{"formula": "a-InGaZnO₄ at a low density of 5.24 g/cm³", "case": "O atom (neighbours Ga at 1.85 Å (which has 4 O), Ga at 2.12 Å (4 O), In at 2.17 Å (6 O), In at 2.30 Å (6 O); 2.81 Å from the defect) at an O vacancy holding one H (charge -1; as H on metal; the missing O was bonded to 2 Ga and 1 Zn; nearest metals Zn at 1.5 Å, Ga at 1.7 Å, Ga at 2.1 Å, In at 3.3 Å and In at 3.8 Å)", "xc": "r²SCAN", "remark": "such values missed their lab check; a learned potential made the glass; metals trap two of the electrons, and in HSE06 such forms are almost never as stable as charge +1", "¹⁷O quadrupolar coupling constant C_Q [MHz]": -2.02, "asymmetry ηQ of the quadrupole coupling tensor": 0.47}